First-principles data

low-density amorphous structure of InGaZnO<sub>4</sub> at 5.53 grams per cubic centimetre, Zn atom (bonded to 4 O; 3.85 Å from the defect) at an O vacancy (charge +2; the missing O was bonded to 2 In and 1 Ga; nearest metals In at 2.1 Å, In at 2.5 Å, Ga at 2.6 Å, Ga at 3.2 Å and Zn at 3.6 Å) by r2SCAN meta-GGA (remark: not checked against measurements; a learned potential made the glass; includes a lasting rearrangement of the glass; without the cell's charged background, about 0.2 eV higher per unit of positive charge; with the core hole its sign may differ) -> ΔE<sub>B</sub>(Zn 1s, initial state) with respect to the pristine-film Zn average 0.01 eV, initial-state Zn 1s core-level binding energy shift relative to the same atom in the defect-free structure -0.16 eV